r2SCAN run on Cu2PdF8 (P21/c) finished: hull distance = 27 meV atom⁻¹, cohesive energy (E_coh) = 3.37 eV atom⁻¹, density ρ = 4.66 g/cm^3
r2SCAN run on Y2MoRu5B2 (P4/mbm) finished: ε″ (interband, 3 eV) = 23, ε″ (interband, 5 eV) = 11
r2SCAN+rVV10 run on K2MgSnPo4 (I-42m) finished: hull distance = 0.0 meV atom⁻¹, cohesive energy (E_coh) = 2.84 eV atom⁻¹, density ρ = 6.11 g/cm^3, ΔE_f with SOC = -0.658 eV atom⁻¹
r2SCAN run on CaPdAuGe (P4/nmm) finished: number of 4d electrons per palladium atom in filled states = 9.3, barycentre of the filled part of the Pd 4d band referenced to the Fermi energy = -3.82 eV, number of 5d electrons per gold atom in filled states = 9.8, barycentre of the filled part of the Au 5d band referenced to the Fermi energy = -4.40 eV, number of 4s electrons per germanium atom in filled states = 1.6, barycentre of the filled part of the Ge 4s band referenced to the Fermi energy = -8.99 eV